Calculated properties

CdHgS2 in P3m1, (11-20) surface, 4.1 Å film by vdW-DF-cx → electron affinity (EA) 4.09 eV
HfTiO4 in P-421m, (100) surface, 9.5 Å film by HSE → electron affinity (EA) 4.06 eV
trigonal AlBN₂ in P3m1, No. 156, (112̄0) surface plane, 4.3 Å thick layer by DFT-LDA → electron affinity (EA) 3.44 eV
delafossite CuRhO2 in R-3m, (11-20) surface, 6.1 Å film by PW91 → electron affinity (EA) 4.27 eV